Computed values

rhombohedral C2 Hf1 Ti2 (R3̄m) by SevenNet-l3i5 (machine-learned potential) => C44 58.72 GPa, Poisson's ratio νH in the Hill approximation 0.271
RbMgCrBr6 (P312), (11-20) surface, 13.3 Å film by HSE => maximum atom-resolved spin moment 3.035 Bohr magnetons
tetragonal Te2 V3 (I4/mmm), neutral tellurium monovacancy (v_Te), Te-rich limit, 25-atom supercell by PET-OMat-S (machine-learned potential) (remark: doubtful: it includes the strain energy of another functional's geometry) => ΔEf 0.94 eV
clinopyroxene CaZnGe₂O₆(001) slab (C2/c), 5.2 Å thick by HISS => calculated lowest direct bandgap 4.994 eV
tetragonal Ru1 Si3 Sr1 (I4mm) by PET-OMAD-S (machine-learned potential) => Hill-averaged shear modulus GH 40.05 GPa, aggregate Young's modulus Y (VRH) 106.1 GPa, C11 128.5 GPa, C12 80.41 GPa, C13 82.59 GPa, C33 167.6 GPa
FePt3Ni4 (Immm) by SevenNet-0 (machine-learned potential) => lowest zone-center optical phonon frequency (negative if imaginary) 68.05 cm⁻¹
trigonal In2 Mg7(112̄0) slab (P3̄1m), 8.3 Å thick by MS0 (remark: doubtful: the cells may differ in a second way, such as a distortion that only some of them made, so their differences needn't come from the stated change) => WF 3.61 eV
trigonal Ir1 Y1 Zn1 (P31m), substitutional scandium on the yttrium site (ScY), 1-in-9 replacement by r²SCAN => average DOS within approximately ±0.4 eV of the Fermi level 0.452 states/eV per atom
orthorhombic manganese tungstate (Cmcm), neutral manganese self-interstitial (Mnᵢ), 36-atom supercell by r2SCAN+rVV10 (remark: not the ground state) => calculated gap between the highest occupied and lowest unoccupied levels 0.486 eV
monoclinic Pt4 S4 Se3 Te1 (Pm), substitutional chlorine on the sulfur site (ClS) (site 3 of 4), 1-in-8 replacement by mBEEF (remark: doubtful: it includes the strain energy of another functional's geometry) => ΔE_sub 0.40 eV
monoclinic Co3 P2 Rh2 Sr1 (Cm) by GGA-PBEsol => longitudinal wave velocity of the polycrystalline aggregate 5.748 km/s, isotropic aggregate VS 3.147 km/s, θD from elastic constants 433.7 K
orthorhombic Ca1 F1 H1 O1(100) slab (Pmn2₁), 7.0 Å thick by DFT-LDA => ionisation energy 6.34 eV
tetragonal Al4 Cr1 Ru5 (P4/mmm) by GGA-PBEsol => average volume per atom 13.0 Å³ per atom
hexagonal yttrium disilicide, substitutional rhenium on the yttrium site (ReY), 12.5% Re substitution by BEEF-vdW => average DOS within approximately ±0.4 eV of the Fermi level 0.410 states/eV per atom
B2 ruthenium aluminide, substitutional antimony on the aluminum site (SbAl), 6.25% Sb substitution by r2SCAN+SOC => average DOS within approximately ±0.4 eV of the Fermi level 0.683 states/eV per atom
Ta5Pd (Cmmm), (100) surface, 9.2 Å film by GGA-PBEsol => surface energy 2.51 J m⁻²
tetragonal Cu3 Mo3 Pt2 (P4̄m2), neutral copper monovacancy (VCu) (next to 4 Cu, 4 Mo and 4 Pt), 32-atom supercell by r²SCAN => mean outward displacement of first-shell atoms from the defect site -0.015 Å, maximum change in position of a host atom 0.056 Å
orthorhombic Al1 Mg14 Sn1 (Amm2), neutral aluminum antisite on the magnesium site (AlMg) (site 2 of 7), 32-atom supercell by WC (remark: doubtful) => average DOS within approximately ±0.4 eV of the Fermi level 0.392 states/eV per atom
tetragonal Co8 Mo1 (I4/mmm), neutral nitrogen interstitial (Nᵢ), 27-atom supercell by GGA-PBEsol => average DOS within approximately ±0.4 eV of the Fermi level 1.207 states/eV per atom, spin polarization around the Fermi energy -34.83 %, total magnetization of the cell 26.12 Bohr magnetons, maximum atom-resolved spin moment 1.330 Bohr magnetons
PtGaSi (P4/nmm), (100) surface, 10.2 Å film by GGA-PBEsol => WF 4.71 eV
tetragonal Au1 La2 P4 Pd3 (P4̄m2), neutral phosphorus antisite on the gold site (PAu), 40-atom supercell by vdW-DF2 => average DOS within approximately ±0.4 eV of the Fermi level 0.367 states/eV per atom
tetragonal Fe3 Hf4 Mn1(110) slab (P4/mmm), 8.8 Å thick by GGA-PBEsol => average nearest-neighbor distance ⟨dNN⟩ 2.607 Å, slab thickness between the outermost nuclei 6.678 Å, minimum interatomic distance 2.541 Å
rhombohedral Bi1 Nb9 S17 (R3m) by r2SCAN+D3(BJ) => lattice parameter along the a axis 10.11 Å, c 18.03 Å
trigonal Cd5 Mg1 S4 Te2 (P3m1), substitutional antimony on the tellurium site (SbTe) (next to 4 Cd), 1-in-8 replacement by GGA-PBEsol => ΔE_sub 1.21 eV
FrAsH (C2/m), (010) surface, 5.7 Å film by r2SCAN+SOC (remark: doubtful: it includes the strain energy of another functional's geometry) => surface energy 0.26 J m⁻²
GeSiO4 (P-421m), neutral O interstitial, 24-atom cell, from the pure elements by DFT-LDA (remark: doubtful: it includes the strain energy of another functional's geometry) => ΔEf 3.69 eV
tetragonal Co2 Fe1 Rh1 (I4̄m2) by r²SCAN => average volume per atom 12.1 Å³ per atom
tetragonal Au4 Si3 Sr2 Zn1 (P4̄m2), neutral silicon antisite on the gold site (SiAu) (site 1 of 3), 30-atom supercell, referenced to the pure elements by DFT-LDA (remark: doubtful: it includes the strain energy of another functional's geometry) => ΔEf 0.71 eV
triclinic H2 I2 O3 Pb3 (P1̄), neutral iodine monovacancy (VI) (1-fold site), 40-atom supercell by r2SCAN+rVV10 => calculated widest band gap in the vicinity of the Fermi level 1.642 eV, calculated gap between the highest occupied and lowest unoccupied levels 0.562 eV
monoclinic Cl4 O1 Os1 Tl1 (C2/m), 2D form, 2-layer stack by HSE => average DOS within approximately ±0.2 eV of the Fermi level 0.324 states/eV per atom
NiNbO4 (I41md), neutral O vacancy (next to 1 Nb and 2 Ni), 36-atom cell, from the pure elements by GGA-PBEsol => ΔEf 1.86 eV
K4Ag2Au2SeS3 (Imm2) by r²SCAN => average distance between Se and its 3 nearest neighbours 2.615 Å